Computed values

compound & case & theory & remark & energy of the relaxed anion relative to the anion at the neutral geometry [eV] \\
\hline
gaseous Sn(O)H & name: hydridooxotin & ωB97M-V//ωB97X-D3(BJ) & - & -0.14 \\
gaseous Ir(OMe) & name: methoxoiridium & ωB97M-V//ωB97X-D3(BJ) & a ground state's spin is unsure & -0.07 \\
gaseous MoF5(NCO) & name: pentafluoro(isocyanato)molybdenum & ωB97M-V//ωB97X-D3(BJ) & a structure keeps a stray imaginary mode & -0.50 \\
gaseous MnBr2 & name: manganese dibromide & ωB97M-V//ωB97X-D3(BJ) & - & -0.02 \\